Simulation summary

| formula | space group | case | functional | formation enthalpy [eV atom⁻¹] |
|---|---|---|---|---|
| orthorhombic Cu2NaO2 | Pnma, orthorhombic | - | r2SCAN+U | -1.06 |
| orthorhombic Fe2GeO5 | Ima2, orthorhombic | - | HSE06 | -1.67 |
| orthorhombic Al2Li3MnNbO7 | Pca21, orthorhombic | - | r2SCAN+U | -2.74 |
| rhombohedral BiLa6O12 | R-3, rhombohedral | - | r2SCAN | -3.12 |
| TiTaN | P3m1 | - | r2SCAN | -1.27 |
| monoclinic GeO5W | P21/c, monoclinic | - | r2SCAN+rVV10 | -2.09 |
| Ac2Cu2O5 | P42/m | - | r2SCAN+U | -2.39 |
| triclinic Cu6In9O20W5 | P-1, triclinic | without spin polarization | r2SCAN | -1.50 |
| monoclinic NiRb2Se3 | P21/m, monoclinic | - | r2SCAN | -0.89 |
| tetragonal Ag2BaS4Si | I-42m, tetragonal | - | r2SCAN+rVV10 | -1.07 |
| rhombohedral Al2Ba2Te5 | R-3m, rhombohedral | - | r2SCAN | -1.08 |
| trigonal Br2C2Cd | P-3m1, trigonal | - | vdW-DF-cx | -0.48 |
| monoclinic CuS2Ti | Pm, monoclinic | - | r2SCAN+rVV10 | -1.09 |
| Mg3Ti5N4 | P63/mmc | - | r2SCAN | -1.31 |
| chalcopyrite As2BeSi | I-42d, tetragonal | - | r2SCAN | -0.30 |
| monoclinic Ca3Cu8O11 | P2/m, monoclinic | - | r2SCAN+U | -1.45 |
| rhombohedral HfTa2W4 | R-3m, rhombohedral | - | PBEsol | -0.04 |
| cubic BHoIr3 | Pm-3m, cubic | - | r2SCAN | -0.74 |
| BaIn2ZrSe6 | R-3m | - | r2SCAN | -1.19 |
| tetragonal CuNbSbSi | P4mm, tetragonal | - | r2SCAN+rVV10 | -0.34 |
| orthorhombic RhS4V | Pnma, orthorhombic | - | r2SCAN+rVV10 | -0.77 |
| tetragonal O17Sb2Sc2Sr7Ti4V2 | I4/mmm, tetragonal | - | r2SCAN | -3.02 |
| triclinic NaNi5O15Sr5 | P1, triclinic | - | r2SCAN+U | -1.86 |
| monoclinic C2Er2Lu | C2/m, monoclinic | - | r2SCAN | -0.49 |